DFT results

ZnSe, Li incorporated on the Zn sublattice next to Li incorporated on the Zn sublattice, charge 0, atom: Li with 4 Se at 2.37 to 2.52 Å, part of the defect by HSE06 ΔSCF on r2SCAN geometries (remark: such values missed their lab check, which had only other elements) => Li 1s core-level binding energy shift relative to substitutional Li on the Zn site in charge state -1 0.77 eV
GaN, As incorporated on the N sublattice next to Li incorporated on the Ga sublattice, charge 0, atom: Li with 3 N at 1.91 to 1.94 Å, 1 As at 2.39 Å and 2 Ga at 2.55 Å, part of the defect by HSE06 ΔSCF on r2SCAN geometries (remark: such values missed their lab check, which had only other elements; HSE06 may give another structure) => Li 1s core-level binding energy shift relative to substitutional Li on the Ga site in charge state -2 1.93 eV